Computed values

Crystal; Symmetry; Case; Method; Effective mass of electrons [m0]
CaS2C2O6F6; R-3; +1.2% biaxial strain in the (0001) plane; r²SCAN+D3(BJ); 0.88